DFT results

InAl5P3Sb3 [P3m1, No. 156], point defect Va_Sb⁰ (site 1 of 3), 48-atom cell by SCAN → calculated gap between filled and empty levels 0.000 eV